r2SCAN run on La2GdO3 (Immm) finished: bulk elastic modulus = 139 GPa
r2SCAN run on Y₂SnTe (R3̄m) finished: net spin moment = 0.0 Bohr magnetons per atom
r2SCAN+rVV10 run on CaIn₄ (C2/m) finished: net spin moment = 0.0 Bohr magnetons per atom
PBEsol run on Fe₃NiAs₄ (Pm), compare: elements finished: V0 (PBEsol) = 12.94 Å3/atom, energy of formation ΔEf (GGA-PBEsol) = -0.317 eV/atom, largest magnetic moment on any atom in GGA-PBEsol = 0.00 Bohr magnetons
derived from AMSET without the carriers' screening of phonons (r2SCAN's bands fitted to HSE06's, with spin-orbit coupling), and from the phonons' Boltzmann equation (r2SCAN) run on ScRhTe (F4̄3m) finished: p-type zT_max at 600 K with κ_lat extrapolated from 300 K = 0.214
r2SCAN run on AuCu3-type YSn₃ finished: shear elastic modulus = 14 GPa, modulus of elasticity = 40 GPa
r2SCAN run on Pb₂P₃O₁₀ (Cm) finished: r.m.s. velocity on the Fermi surface = 1.82 10⁵ m/s
r2SCAN+rVV10 run on HgAu₃I₃ (C2/m) finished: shear elastic modulus = 6 GPa, modulus of elasticity = 16 GPa
r2SCAN run on Sc3Ga5O12 (Pm) finished: calculated energy gap = 3.7 eV
r2SCAN run on alpha-SrTa₂O₆ finished: calculated Eg^dir = 3.83 eV; vs expt.: band gap 4.4 eV (orthorhombic)
HSE06 run on zinc blende CdS finished: phonon thermal conductivity along a at 300 K from the BTE with HSE06 force constants = 18.83 W/(m K), κph,b (300 K, HSE06 BTE) = 18.83 W/(m K), κL along c at 300 K (HSE06, phonon BTE) = 18.83 W/(m K), Λ50 at 300 K (phonon BTE, HSE06) = 226.5 nm, κL,avg (300 K, isotopically pure, BTE, HSE06) = 19.88 W/(m K), fraction of the scattering of heat-carrying phonons arising from four-phonon (4ph) processes in an HSE06 Boltzmann transport calculation at 300 K = 29.5 %; vs expt.: CdS (greenockite, P63mc): thermal conductivity 14 W/(m K) (in the basal plane), thermal conductivity 16 W/(m K) (along c)
phonons alone in r2SCAN, at 300 K run on In₅Bi₂Te (Cm) finished: electron mean free path λ (300 K) = 3.52 nm